Relaxed structures from a DFT study of Ir on Ga's site in Ga3AlP4 (P-43m)

They can include metastable forms and reference structures, such as a clean host or a free molecule. Learned potentials proposed many of the starting structures, and made any amorphous part.

A periodic cell (Al12Ga35IrP48, charge -1, atomic moments summing to 1.8 μB), relaxed in r2SCAN:
96
Lattice="5.4595 10.9189 5.4595 5.4595 5.4595 -10.9189 -5.4595 10.9189 -5.4595" pbc="T T T"
Al 0.016 16.394 -16.356
P 1.341 17.774 -14.988
Ga 2.731 10.921 -13.643
Ga 0 13.655 -13.647
Ga 2.717 21.819 -13.628
P 4.101 12.277 -12.273
P 1.366 15.024 -12.29
P 4.091 17.743 -12.283
P 4.097 23.204 -12.279
Ga 2.748 8.214 -10.896
Al 0.004 10.917 -10.919
Al 5.448 10.89 -10.894
Ga 2.724 13.65 -10.926
Al -0.016 16.393 -10.939
Ga 2.718 19.13 -10.937
Al 5.458 21.837 -10.915
P 1.364 12.284 -9.558
P 6.821 12.276 -9.552
P -1.367 15.016 -9.553
P 4.091 15.015 -9.556
P 1.36 17.748 -9.568
P 6.818 17.741 -9.555
P 4.096 20.476 -9.551
P 4.13 9.514 -9.51
Ga 2.74 5.475 -8.166
Ga 0.007 8.184 -8.19
Ir 5.463 8.173 -8.184
Ga -2.725 10.919 -8.188
Ga 2.744 10.9 -8.207
Ga -0.001 13.644 -8.195
Ga 5.458 13.643 -8.19
Ga 2.722 16.385 -8.196
Ga 8.194 16.385 -8.181
Ga 5.461 19.115 -8.187
Ga 2.73 21.841 -8.191
P 6.796 9.518 -6.861
P 4.118 6.852 -6.849
P 1.37 9.551 -6.828
P -1.354 12.278 -6.825
P 4.097 12.275 -6.827
P 1.364 15.013 -6.829
P 6.825 15.015 -6.825
P 4.098 17.74 -6.826
P 9.557 17.745 -6.811
P 1.364 20.471 -6.827
P 6.825 20.476 -6.825
P 4.097 23.203 -6.822
Ga 2.73 2.729 -5.456
Al 0 5.452 -5.452
Ga -2.728 8.188 -5.46
Ga 2.738 8.166 -5.474
Al 0.006 10.906 -5.466
Al 5.473 10.89 -5.483
Ga 2.733 13.641 -5.466
Ga 8.196 13.654 -5.452
Al -0.005 16.367 -5.456
Al 5.467 16.38 -5.455
Ga 2.731 19.104 -5.461
Ga -2.739 13.626 -5.446
P 1.36 6.817 -4.089
P -1.359 9.549 -4.098
P 4.093 9.55 -4.103
P 1.364 12.28 -4.099
P 6.819 12.28 -4.105
P -1.369 15.012 -4.094
P 4.095 15.012 -4.098
P 9.553 15.025 -4.089
P 1.359 17.742 -4.099
P 6.829 17.744 -4.098
P 4.094 20.471 -4.097
Ga -2.739 10.936 -2.753
Ga -0.001 2.725 -2.721
Ga 2.724 5.451 -2.723
Ga -0.003 8.18 -2.729
Ga 5.456 8.184 -2.736
Ga 2.732 10.91 -2.735
Ga -0.005 13.643 -2.731
Ga 5.463 13.643 -2.731
Ga 2.73 16.377 -2.731
Ga 0.001 19.107 -2.723
P 1.364 4.088 -1.357
P 4.095 6.82 -1.361
P 1.363 9.551 -1.365
P 4.095 12.279 -1.366
P 1.363 15.015 -1.366
P 6.817 15.009 -1.362
P 4.097 17.739 -1.363
P 1.366 20.477 -1.365
Ga 2.725 8.181 0.005
Al -0.006 10.918 -0.005
Al 5.46 10.913 0
Ga 2.727 13.643 0
P 4.093 9.554 1.367
P 6.821 12.281 1.362
P 4.09 15.009 1.366
P 1.364 17.744 1.365

A periodic cell (Al12Ga35IrP48, charge +1, atomic moments summing to 0.6 μB), relaxed in r2SCAN:
96
Lattice="5.4595 10.9189 5.4595 5.4595 5.4595 -10.9189 -5.4595 10.9189 -5.4595" pbc="T T T"
P 1.323 17.809 -14.922
Ga 0.004 13.649 -13.649
Ga 2.742 16.389 -13.621
P 1.371 15.015 -12.286
P 4.079 23.191 -12.281
Al 5.433 5.487 -10.906
Al -0.006 10.923 -10.918
Ga 2.731 13.649 -10.915
Al 0.036 16.392 -10.914
Ga 2.768 19.085 -10.888
P 4.074 9.517 -9.559
P 1.355 12.288 -9.554
P 6.815 12.279 -9.554
P -1.369 15.036 -9.567
P 4.096 15.011 -9.551
P 1.38 17.747 -9.535
P 4.104 20.482 -9.548
Ga 2.742 5.487 -8.217
Ir 5.437 8.247 -8.208
Ga -2.735 10.927 -8.191
Ga 2.703 10.934 -8.171
Ga 5.459 13.648 -8.187
Ga -0.003 13.676 -8.184
Ga 2.744 16.373 -8.174
Ga 8.184 16.378 -8.191
Ga 0.006 19.105 -8.176
Ga 5.458 19.106 -8.19
Ga 2.73 21.837 -8.19
P 4.176 6.889 -6.87
P 6.816 9.451 -6.841
P 1.349 9.565 -6.824
P -1.379 12.295 -6.819
P 4.095 12.279 -6.827
P 1.371 15.019 -6.812
P 6.823 15.013 -6.824
P 4.1 17.747 -6.815
P 1.368 20.476 -6.821
P 6.808 20.491 -6.839
P 4.095 23.208 -6.829
Ga 2.735 2.738 -5.468
Ga -2.732 8.196 -5.459
Ga 2.734 8.229 -5.466
Al -0.009 10.936 -5.45
Al 5.441 10.897 -5.468
Ga 2.73 13.646 -5.452
Ga 8.187 13.648 -5.463
Ga -2.736 13.685 -5.454
Al 5.459 16.374 -5.459
Ga 2.731 19.111 -5.454
Ga 8.149 19.1 -5.496
Al 0.007 16.388 -5.45
P 1.375 6.829 -4.115
P -1.371 9.564 -4.099
P 4.098 9.555 -4.08
P 1.367 12.285 -4.092
P 6.826 12.269 -4.116
P -1.355 15.014 -4.091
P 4.093 15.017 -4.093
P 9.555 15.018 -4.094
P 1.364 17.757 -4.083
P 6.812 17.756 -4.099
P 4.091 20.481 -4.09
Ga 2.735 5.474 -2.734
Ga 0.004 8.202 -2.734
Ga 2.731 10.93 -2.72
Ga 0.007 13.646 -2.724
Ga 5.463 13.649 -2.743
Ga 2.728 16.383 -2.726
Ga -0.014 19.115 -2.723
Ga 5.45 19.114 -2.729
P 1.36 4.101 -1.378
P -1.364 6.822 -1.366
P 4.097 6.824 -1.357
P 1.367 9.555 -1.365
P -1.343 12.28 -1.355
P 4.104 12.293 -1.363
P 1.366 15.017 -1.367
P 6.843 15.032 -1.381
P 4.093 17.752 -1.366
P 1.358 20.498 -1.348
Al 0.006 5.46 -0.011
Ga 2.73 8.188 0.001
Al 0.01 10.911 0.011
Al 5.463 10.92 -0.001
Ga 2.73 13.653 -0.002
Al 0.002 16.376 -0.003
Al 5.463 16.384 -0.014
P 4.09 9.559 1.364
P 1.367 12.289 1.365
P 6.827 12.294 1.356
P 4.097 15.025 1.354
P 1.363 17.75 1.358
Ga 2.723 5.445 2.71
Ga 5.457 13.653 2.713
Ga 2.728 16.383 2.721
P 4.089 12.299 4.086

A periodic cell (Al6Ga17IrP24, charge +2), relaxed in HSE06:
48
Lattice="-5.4595 -5.4595 5.4595 -5.4595 5.4595 5.4595 -5.4595 0 -10.9189" pbc="T T T"
P -6.789 1.427 -6.875
Ga -8.177 -2.663 -5.481
Al -10.876 0.009 -5.466
Al -5.401 0.014 -5.467
Ga -8.198 2.792 -5.438
P -6.806 -1.344 -4.117
P -9.544 1.374 -4.106
P -9.598 -4.02 -4.032
P -12.228 -1.426 -4.03
Ga -8.165 0.018 -2.785
Ir -10.924 -2.73 -2.722
Ga -13.664 0.016 -2.677
Ga -2.726 -0.01 -2.73
Ga -10.917 2.739 -2.729
Ga -5.458 2.728 -2.702
P -9.607 -1.426 -1.429
P -4.089 -1.372 -1.371
P -6.836 1.342 -1.363
P -9.55 4.08 -1.357
P -15.028 -1.341 -1.339
P -12.291 1.377 -1.349
Ga -8.171 -2.786 0.008
Al -10.959 0.008 0.006
Al -5.456 -0.014 -0.012
Al -0.056 0.015 0.009
Ga -8.177 2.716 0.007
P -6.837 -1.366 1.34
P -9.542 1.335 1.346
P -9.558 -4.085 1.381
P -12.285 -1.344 1.387
P -4.119 1.369 1.372
P -6.823 4.086 1.371
Ga -5.452 -2.735 2.698
Ga -8.186 -0.02 2.728
Ga -2.73 -0.001 2.67
Ga -10.895 2.726 2.708
Ga -13.646 0.002 2.791
Ga -5.477 2.729 2.752
P -6.814 -4.083 4.077
P -9.536 -1.365 4.117
P -4.093 -1.346 4.076
P -6.828 1.334 4.11
P -12.255 1.369 4.088
Ga -8.201 -2.786 5.449
Ga -8.194 2.716 5.448
Al -10.918 -0.014 5.471
P -9.534 1.341 6.818
P -6.825 4.079 6.818

A periodic cell (Al6Ga17IrP24), relaxed in HSE06:
48
Lattice="-5.4595 -5.4595 5.4595 -5.4595 5.4595 5.4595 -5.4595 0 -10.9189" pbc="T T T"
P -6.81 -1.304 -9.541
Ga -8.181 0.073 -8.172
P -9.57 4.113 -6.791
P -6.909 1.526 -6.745
Ga -8.088 -2.702 -5.57
Al -10.906 -5.389 -5.452
Al -5.473 0.078 -5.471
Al -10.904 -0.061 -5.414
Ga -8.283 2.755 -5.354
P -9.453 -3.953 -4.188
P -6.807 -1.344 -4.13
P -12.161 -1.507 -3.977
P -9.597 1.344 -4.048
Ir -10.904 -2.964 -2.737
Ga -13.604 -0.068 -2.724
Ga -8.232 -0.069 -2.737
Ga -2.725 -0.002 -2.729
Ga -5.47 2.728 -2.71
Ga -10.917 2.757 -2.73
P -9.678 -1.503 -1.472
P -4.091 -1.371 -1.365
P -12.236 1.344 -1.413
P -6.866 1.34 -1.379
P -9.568 4.155 -1.375
Ga -8.212 -2.742 -0.028
Al -10.934 -0.059 -0.038
Al -5.471 0.003 -0.013
Ga -8.206 2.747 -0.02
P -6.842 -1.364 1.341
P -9.557 1.335 1.325
P -9.55 -4.081 1.38
P -12.301 -1.349 1.391
P -4.115 1.373 1.359
P -6.821 4.086 1.367
Ga -5.445 -2.728 2.71
Ga -8.189 0.002 2.731
Ga -13.649 0.068 2.719
Ga -10.909 2.73 2.699
Ga -5.463 2.726 2.759
P -6.823 -4.076 4.083
P -9.538 -1.365 4.12
P -4.076 -1.346 4.074
P -6.817 1.333 4.137
P -12.258 1.377 4.1
Ga -8.163 -2.739 5.489
Al -10.906 0.005 5.474
Ga -8.17 2.747 5.48
P -9.511 1.343 6.84

A periodic cell (Al6Ga17IrP24, charge -1, net moment 3 μB), relaxed in HSE06:
48
Lattice="-5.4595 -5.4595 5.4595 -5.4595 5.4595 5.4595 -5.4595 0 -10.9189" pbc="T T T"
P -6.82 -1.355 -9.548
Ga -8.177 0.006 -8.158
P -6.797 1.389 -6.851
P -9.556 -1.371 -6.807
Al -5.477 0.012 -5.475
Ga -8.177 2.704 -5.478
Al -10.898 -5.446 -5.441
Ga -8.198 -2.754 -5.441
Al -10.927 -0.017 -5.435
P -9.579 -4.067 -4.064
P -12.254 -1.395 -4.066
P -6.824 -1.365 -4.095
P -9.552 1.359 -4.093
Ir -10.919 -2.732 -2.728
Ga -5.466 -2.729 -2.727
Ga -13.63 -0.017 -2.744
Ga -8.202 -0.017 -2.717
Ga -2.728 0.008 -2.73
Ga -10.917 2.721 -2.73
P -15.01 -1.364 -1.362
P -9.58 -1.395 -1.394
P -4.093 -1.361 -1.359
P -12.281 1.36 -1.366
P -6.817 1.369 -1.372
P -9.555 4.104 -1.369
Ga -8.2 -2.709 -0.019
Al -10.907 -0.017 -0.024
Al -5.459 0.008 0.005
Ga -8.192 2.733 -0.009
P -12.278 -1.371 1.348
P -9.55 -4.097 1.352
P -6.823 -1.361 1.369
P -9.56 1.367 1.36
P -4.084 1.36 1.364
P -6.821 4.098 1.36
Ga -10.912 -2.726 2.716
Ga -5.462 -2.727 2.743
Ga -13.657 0.007 2.698
Ga -8.187 0.01 2.73
Ga -5.447 2.731 2.727
P -6.823 -4.097 4.107
P -9.553 -1.361 4.091
P -12.289 1.36 4.094
P -6.812 1.368 4.099
Ga -8.172 -2.708 5.477
Al -10.916 0.009 5.455
Ga -8.182 2.732 5.468
P -9.557 1.369 6.831

A periodic cell (Al6Ga17IrP24, charge -2, net moment 2 μB), relaxed in HSE06:
48
Lattice="-5.4595 -5.4595 5.4595 -5.4595 5.4595 5.4595 -5.4595 0 -10.9189" pbc="T T T"
P -6.816 -1.322 -9.542
Ga -8.177 0.038 -8.127
P -9.561 -1.368 -6.81
P -6.871 1.441 -6.783
Ga -8.143 -2.751 -5.494
Al -5.506 0.049 -5.485
Al -10.87 -5.413 -5.433
Al -10.947 -0.053 -5.403
Ga -8.23 2.705 -5.427
P -9.496 -4.026 -4.141
P -6.816 -1.357 -4.098
P -9.582 1.343 -4.062
P -12.194 -1.464 -4.009
Ga -13.598 -0.056 -2.768
Ir -10.913 -2.909 -2.735
Ga -5.47 -2.727 -2.731
Ga -8.234 -0.058 -2.692
Ga -2.727 0.016 -2.729
Ga -10.916 2.732 -2.73
P -6.833 -4.093 -1.362
P -9.64 -1.465 -1.45
P -4.093 -1.357 -1.357
P -12.248 1.345 -1.397
P -6.828 1.37 -1.38
P -9.561 4.137 -1.375
Al -10.887 -0.053 -0.054
Ga -8.225 -2.683 -0.042
Al -5.463 0.022 0.005
Ga -8.203 2.747 -0.022
P -9.547 -4.093 1.349
P -12.274 -1.37 1.352
P -6.826 -1.355 1.363
P -9.566 1.366 1.35
P -4.082 1.367 1.362
P -6.822 4.101 1.359
Ga -10.911 -2.724 2.715
Ga -5.463 -2.724 2.744
Ga -13.656 0.035 2.67
Ga -8.188 0.022 2.731
Ga -5.444 2.731 2.732
P -6.826 -4.092 4.112
P -9.551 -1.355 4.098
P -6.809 1.365 4.111
Ga -8.149 -2.682 5.501
Al -10.914 0.022 5.457
Ga -8.172 2.747 5.481
P -9.548 1.37 6.84
P -9.558 -1.357 9.558

A periodic cell (Al6Ga17IrP24, charge -3, net moment 1 μB), relaxed in HSE06:
48
Lattice="-5.4595 -5.4595 5.4595 -5.4595 5.4595 5.4595 -5.4595 0 -10.9189" pbc="T T T"
P -6.816 -1.333 -9.547
Ga -8.166 0.041 -8.117
P -6.806 1.459 -6.865
P -9.539 -1.393 -6.802
Ga -8.169 -2.822 -5.469
Al -5.527 0.044 -5.516
Ga -8.215 2.635 -5.48
Al -10.861 -5.417 -5.433
P -9.582 -4.002 -4.091
P -12.263 -1.509 -4.086
P -6.826 -1.379 -4.12
P -9.588 1.299 -4.078
P -4.099 1.349 -4.126
Ir -10.913 -2.751 -2.738
Ga -5.48 -2.736 -2.743
Ga -8.237 -0.094 -2.689
Ga -2.738 0.002 -2.744
Ga -10.923 2.696 -2.744
P -6.843 -4.103 -1.376
P -9.574 -1.493 -1.391
P -4.101 -1.367 -1.363
P -12.256 1.3 -1.41
P -6.826 1.368 -1.394
P -9.57 4.125 -1.399
Al -10.879 -0.092 -0.068
Ga -8.186 -2.691 -0.005
Al -5.469 0.017 0.001
Ga -8.214 2.74 -0.043
P -12.308 -1.392 1.314
P -9.574 1.363 1.336
P -4.083 1.354 1.349
P -6.829 4.092 1.34
P -6.795 -1.356 1.395
Ga -13.682 0.044 2.63
Ga -10.937 -2.726 2.675
Ga -8.192 0.028 2.718
Ga -5.448 2.72 2.715
Ga -5.45 -2.733 2.758
P -9.589 -1.353 4.043
P -6.833 -4.114 4.096
P -6.809 1.36 4.102
P -4.102 4.077 4.091
Ga -8.197 -2.692 5.438
Al -10.922 0.016 5.434
Al -5.505 -0.099 5.507
Ga -8.173 2.74 5.476
P -9.558 1.362 6.825
Ga -8.145 -0.098 8.119

A periodic cell (Al6Ga17IrP24, charge +1, net moment 1 μB), relaxed in HSE06:
48
Lattice="-5.4595 -5.4595 5.4595 -5.4595 5.4595 5.4595 -5.4595 0 -10.9189" pbc="T T T"
P -6.812 -1.345 -9.548
P -6.852 1.466 -6.808
P -9.568 4.111 -6.798
Ga -8.135 -2.688 -5.516
Al -5.432 0.042 -5.468
Al -10.887 -0.024 -5.438
Ga -8.233 2.772 -5.402
P -9.514 -4.004 -4.11
P -6.802 -1.346 -4.122
P -9.564 1.361 -4.079
P -12.208 -1.452 -4.006
Ga -8.191 -0.021 -2.76
Ir -10.912 -2.827 -2.732
Ga -13.639 -0.019 -2.698
Ga -2.723 -0.009 -2.728
Ga -10.913 2.743 -2.728
Ga -5.458 2.726 -2.706
P -9.632 -1.449 -1.442
P -4.088 -1.372 -1.363
P -6.845 1.344 -1.369
P -12.264 1.362 -1.378
P -9.556 4.115 -1.365
Ga -8.188 -2.767 -0.009
Al -10.945 -0.021 -0.012
Al -5.463 -0.007 -0.01
Ga -8.189 2.73 -0.004
P -6.838 -1.367 1.342
P -9.547 1.337 1.339
P -9.549 -4.086 1.382
P -12.286 -1.353 1.388
P -4.115 1.367 1.366
P -6.819 4.086 1.369
Ga -5.449 -2.731 2.707
Ga -8.184 -0.008 2.731
Ga -2.726 0.028 2.707
Ga -10.898 2.728 2.708
Ga -13.638 0.026 2.757
Ga -5.469 2.725 2.752
P -6.816 -4.083 4.083
P -9.532 -1.366 4.119
P -4.083 -1.35 4.08
P -6.819 1.333 4.126
P -12.252 1.37 4.096
Al -5.477 -5.422 5.468
Ga -8.181 -2.766 5.47
Al -10.908 -0.006 5.473
Ga -8.178 2.73 5.467
P -9.524 1.346 6.83

A periodic cell (Al6Ga17IrP24, charge -4), relaxed in HSE06:
48
Lattice="-5.4595 -5.4595 5.4595 -5.4595 5.4595 5.4595 -5.4595 0 -10.9189" pbc="T T T"
P -6.807 -1.325 -9.545
Ga -8.154 0.026 -8.086
P -6.745 1.43 -6.902
P -9.558 -1.388 -6.776
Al -5.533 0.035 -5.505
Ga -8.146 2.635 -5.532
Ga -8.211 -2.821 -5.41
Al -10.958 -0.048 -5.399
P -6.836 -1.37 -4.091
P -9.556 1.348 -4.095
P -9.604 -4.035 -4.04
P -12.217 -1.429 -4.043
Ir -10.906 -2.728 -2.745
Ga -5.48 -2.715 -2.726
Ga -8.234 -0.041 -2.677
Ga -2.725 0.031 -2.74
Ga -10.909 2.707 -2.74
P -6.851 -4.087 -1.38
P -14.988 -1.37 -1.384
P -9.603 -1.432 -1.436
P -4.097 -1.334 -1.356
P -12.262 1.35 -1.389
P -6.792 1.409 -1.381
P -9.557 4.134 -1.388
Ga -8.221 -2.646 -0.053
Al -10.859 -0.045 -0.081
Al -16.29 0.035 0.031
Al -5.453 0.05 0.018
Ga -8.196 2.765 -0.032
P -9.544 -4.093 1.325
P -12.259 -1.39 1.293
P -6.807 4.127 1.34
P -6.807 -1.329 1.39
P -9.565 1.399 1.351
P -4.05 1.371 1.361
Ga -13.663 0.02 2.61
Ga -10.9 -2.7 2.678
Ga -8.18 0.065 2.724
Ga -5.423 2.745 2.707
Ga -5.465 -2.703 2.765
P -6.819 -4.099 4.115
P -9.557 -1.328 4.058
P -6.793 1.403 4.094
Al -10.912 0.05 5.425
Ga -8.136 -2.648 5.492
Ga -8.167 2.766 5.475
P -9.572 1.408 6.822
Ga -8.129 -0.04 8.117

A periodic cell (Al6Ga17IrP24, net moment 2 μB), relaxed in HSE06:
48
Lattice="-5.4595 -5.4595 5.4595 -5.4595 5.4595 5.4595 -5.4595 0 -10.9189" pbc="T T T"
P -6.811 -1.337 -9.541
Ga -8.169 0.058 -8.19
P -9.519 -1.347 -6.831
P -6.823 1.482 -6.826
P -9.576 4.114 -6.792
Ga -8.14 -2.722 -5.499
Al -5.447 0.061 -5.481
Al -10.927 -5.401 -5.438
Al -10.914 -0.053 -5.437
Ga -8.235 2.738 -5.422
P -9.551 -3.983 -4.095
P -12.281 -1.479 -4.086
P -6.8 -1.345 -4.128
P -9.57 1.329 -4.074
Ir -10.916 -2.733 -2.729
Ga -13.636 -0.051 -2.73
Ga -8.199 -0.054 -2.73
Ga -2.725 -0.014 -2.73
Ga -10.916 2.728 -2.73
Ga -5.485 2.73 -2.736
P -9.558 -1.476 -1.365
P -4.091 -1.372 -1.357
P -12.263 1.332 -1.385
P -6.845 1.348 -1.372
P -9.563 4.124 -1.376
Ga -8.149 -2.749 0.029
Al -10.92 -0.05 -0.019
Al -5.469 -0.005 -0.002
Ga -8.202 2.736 -0.016
P -9.558 1.345 1.339
P -9.544 -4.085 1.383
P -6.81 -1.365 1.384
P -12.314 -1.348 1.373
P -4.12 1.369 1.361
P -6.821 4.084 1.358
Ga -5.429 -2.728 2.734
Ga -8.188 0.005 2.73
Ga -13.664 0.056 2.728
Ga -10.906 2.735 2.71
Ga -5.467 2.731 2.751
P -6.827 -4.084 4.078
P -9.566 -1.366 4.077
P -6.816 1.343 4.124
P -12.256 1.369 4.096
Ga -8.223 -2.75 5.429
Al -10.908 -0.004 5.462
Ga -8.172 2.737 5.475
P -9.529 1.349 6.83

A periodic cell (Al6Ga17IrP24, charge -2), relaxed in HSE06:
48
Lattice="-5.4595 -5.4595 5.4595 -5.4595 5.4595 5.4595 -5.4595 0 -10.9189" pbc="T T T"
P -6.819 -1.312 -9.539
Ga -8.159 0.1 -8.137
P -9.505 -1.363 -6.825
P -6.845 1.551 -6.819
Ga -8.116 -2.791 -5.524
Al -5.514 0.092 -5.517
Al -10.888 -5.366 -5.419
Al -10.96 -0.132 -5.414
Ga -8.283 2.666 -5.415
P -9.552 -3.907 -4.118
P -6.806 -1.361 -4.143
P -9.616 1.273 -4.05
P -4.101 1.357 -4.098
Ga -5.519 2.73 -2.779
Ir -10.927 -2.728 -2.738
Ga -8.242 -0.136 -2.695
Ga -2.74 -0.009 -2.74
Ga -10.929 2.714 -2.738
P -6.821 -4.093 -1.367
P -4.104 -1.372 -1.36
P -12.244 1.275 -1.429
P -6.863 1.344 -1.397
P -9.58 4.149 -1.397
P -9.54 -1.573 -1.343
Al -10.896 -0.128 -0.064
Al -5.482 0.01 -0.003
Ga -8.225 2.743 -0.046
Ga -8.134 -2.725 0.06
P -12.353 -1.362 1.343
P -9.58 1.342 1.314
P -4.119 1.367 1.35
P -6.836 4.086 1.342
P -6.783 -1.351 1.417
Ga -8.201 0.025 2.723
Ga -13.698 0.1 2.659
Ga -10.925 2.726 2.702
Ga -5.473 2.727 2.742
Ga -5.423 -2.73 2.758
P -9.62 -1.353 4.028
P -6.839 -4.102 4.079
P -6.817 1.34 4.129
P -4.134 4.099 4.127
Ga -8.264 -2.725 5.382
Al -10.919 0.011 5.446
Ga -8.174 2.743 5.485
P -6.858 -1.576 6.787
P -9.535 1.345 6.838
Ga -8.157 -0.135 8.134

A periodic cell (Al6Ga17IrP24, charge -1, net moment 1 μB), relaxed in HSE06:
48
Lattice="-5.4595 -5.4595 5.4595 -5.4595 5.4595 5.4595 -5.4595 0 -10.9189" pbc="T T T"
P -6.804 -1.299 -9.533
Ga -8.16 0.095 -8.147
P -9.512 -1.342 -6.829
P -6.892 1.537 -6.746
Ga -8.074 -2.723 -5.552
Al -5.48 0.094 -5.483
Al -10.884 -5.369 -5.428
Al -10.927 -0.084 -5.406
Ga -8.287 2.734 -5.362
P -9.46 -3.935 -4.173
P -6.792 -1.336 -4.122
P -12.213 -1.532 -4.032
P -9.599 1.317 -4.036
Ga -13.594 -0.088 -2.752
Ir -10.905 -2.915 -2.733
Ga -8.229 -0.091 -2.699
Ga -2.72 0.008 -2.725
Ga -10.909 2.75 -2.725
P -6.802 -4.077 -1.353
P -9.613 -1.532 -1.413
P -4.084 -1.36 -1.353
P -12.22 1.318 -1.415
P -6.847 1.353 -1.382
P -9.558 4.161 -1.374
P -15.031 -1.338 -1.33
Ga -8.176 -2.712 0.01
Al -10.892 -0.081 -0.042
Al -5.464 0.017 0.002
Ga -8.201 2.752 -0.024
P -9.557 1.352 1.335
P -9.542 -4.079 1.378
P -6.804 -1.353 1.38
P -12.308 -1.343 1.377
P -4.102 1.381 1.361
P -6.818 4.096 1.364
Ga -10.935 -2.719 2.725
Ga -5.426 -2.719 2.741
Ga -8.182 0.019 2.734
Ga -13.657 0.09 2.698
Ga -10.907 2.74 2.714
Ga -5.455 2.736 2.756
P -6.819 -4.078 4.092
P -9.559 -1.353 4.091
P -6.805 1.348 4.137
Ga -8.186 -2.713 5.458
Al -10.902 0.017 5.467
Ga -8.161 2.753 5.491
P -9.515 1.354 6.848

A periodic cell (Al6Ga17IrP24, charge +2), relaxed in DD-RSH-CAM with forces of up to 0.15 eV/Å left:
48
Lattice="-5.4595 -5.4595 5.4595 -5.4595 5.4595 5.4595 -5.4595 0 -10.9189" pbc="T T T"
P -6.777 1.431 -6.88
Ga -8.181 -2.665 -5.477
Al -10.873 0.005 -5.462
Al -5.399 0.018 -5.471
Ga -8.193 2.791 -5.443
P -6.801 -1.338 -4.124
P -9.544 1.373 -4.11
P -4.102 1.375 -4.08
P -9.611 -4.016 -4.028
P -12.216 -1.43 -4.028
Ga -8.17 0.012 -2.784
Ir -10.924 -2.728 -2.722
Ga -13.659 0.01 -2.677
Ga -2.726 -0.009 -2.73
Ga -10.917 2.736 -2.729
Ga -5.46 2.729 -2.7
P -9.619 -1.429 -1.432
P -4.092 -1.37 -1.37
P -6.836 1.336 -1.361
P -9.552 4.082 -1.356
P -15.033 -1.335 -1.331
P -12.292 1.376 -1.346
Ga -8.175 -2.785 0.002
Al -10.962 0.004 0.002
Al -5.456 -0.015 -0.013
Al -0.058 0.02 0.013
Ga -8.178 2.716 0.007
P -6.836 -1.365 1.335
P -9.545 1.329 1.34
P -12.285 -1.34 1.386
P -4.124 1.366 1.37
P -6.82 4.088 1.37
Ga -5.45 -2.734 2.695
Ga -8.186 -0.022 2.728
Ga -2.726 0.003 2.671
Ga -10.894 2.727 2.704
Ga -13.65 0.007 2.789
Ga -5.477 2.729 2.755
P -6.811 -4.082 4.079
P -9.537 -1.363 4.123
P -4.093 -1.343 4.077
P -6.825 1.328 4.117
P -12.249 1.366 4.09
Ga -8.193 2.715 5.448
Ga -8.197 -2.785 5.455
Al -10.918 -0.015 5.471
P -9.533 1.335 6.816
P -6.822 4.082 6.817

A periodic cell (Al6Ga17IrP24), relaxed in DD-RSH-CAM:
48
Lattice="-5.4595 -5.4595 5.4595 -5.4595 5.4595 5.4595 -5.4595 0 -10.9189" pbc="T T T"
P -6.804 -1.296 -9.544
Ga -8.177 0.08 -8.172
P -9.572 4.115 -6.787
P -6.903 1.53 -6.739
Ga -8.088 -2.7 -5.575
Al -10.903 -5.384 -5.454
Al -5.476 0.083 -5.469
Al -10.903 -0.065 -5.414
Ga -8.284 2.757 -5.349
P -9.461 -3.947 -4.194
P -6.804 -1.342 -4.134
P -9.602 1.34 -4.05
P -12.147 -1.514 -3.975
Ir -10.904 -2.97 -2.734
Ga -13.598 -0.074 -2.724
Ga -8.236 -0.075 -2.737
Ga -2.725 -0.003 -2.729
Ga -5.473 2.727 -2.708
Ga -10.917 2.76 -2.731
P -9.69 -1.508 -1.474
P -4.094 -1.371 -1.363
P -12.231 1.339 -1.41
P -6.867 1.333 -1.376
P -9.573 4.164 -1.372
Ga -8.216 -2.741 -0.029
Al -10.935 -0.063 -0.039
Al -5.471 0.002 -0.014
Ga -8.207 2.749 -0.023
P -6.839 -1.361 1.336
P -9.559 1.329 1.318
P -9.553 -4.083 1.38
P -12.3 -1.342 1.393
P -4.119 1.372 1.353
P -6.818 4.086 1.364
Ga -5.442 -2.728 2.707
Ga -8.189 0.001 2.732
Ga -13.654 0.077 2.718
Ga -10.908 2.728 2.697
Ga -5.463 2.724 2.761
P -6.82 -4.078 4.083
P -9.541 -1.362 4.124
P -4.078 -1.341 4.073
P -6.815 1.327 4.144
P -12.255 1.375 4.105
Ga -8.159 -2.737 5.489
Al -10.906 0.005 5.475
Ga -8.168 2.748 5.483
P -9.509 1.335 6.838

A periodic cell (Al6Ga17IrP24, charge -1, net moment 3 μB), relaxed in DD-RSH-CAM:
48
Lattice="-5.4595 -5.4595 5.4595 -5.4595 5.4595 5.4595 -5.4595 0 -10.9189" pbc="T T T"
P -6.817 -1.352 -9.551
Ga -8.175 0.008 -8.157
P -9.559 -1.367 -6.805
P -6.79 1.387 -6.849
Al -5.478 0.011 -5.475
Ga -8.174 2.704 -5.48
Al -10.897 -5.447 -5.442
Ga -8.2 -2.755 -5.44
Al -10.928 -0.015 -5.437
P -9.585 -4.069 -4.066
P -12.247 -1.391 -4.068
P -6.823 -1.363 -4.097
P -9.554 1.358 -4.097
P -4.093 1.359 -4.111
Ir -10.919 -2.732 -2.728
Ga -5.466 -2.729 -2.726
Ga -13.628 -0.018 -2.744
Ga -8.205 -0.018 -2.716
Ga -2.728 0.007 -2.73
Ga -10.917 2.721 -2.73
P -15.012 -1.361 -1.36
P -9.586 -1.392 -1.391
P -4.096 -1.359 -1.356
P -12.279 1.359 -1.362
P -6.814 1.365 -1.37
P -9.558 4.107 -1.367
Ga -8.203 -2.708 -0.021
Al -10.906 -0.016 -0.023
Al -5.459 0.008 0.005
Ga -8.192 2.732 -0.01
P -12.275 -1.367 1.346
P -6.82 -1.36 1.366
P -9.562 1.365 1.359
P -4.086 1.356 1.361
P -6.818 4.1 1.357
Ga -10.912 -2.726 2.715
Ga -5.462 -2.727 2.743
Ga -13.659 0.008 2.697
Ga -8.187 0.009 2.731
Ga -5.447 2.731 2.726
P -6.821 -4.101 4.11
P -9.555 -1.36 4.095
P -12.288 1.357 4.098
P -6.81 1.366 4.1
Ga -8.17 -2.707 5.478
Al -10.916 0.009 5.455
Ga -8.182 2.732 5.469
P -9.559 1.365 6.83
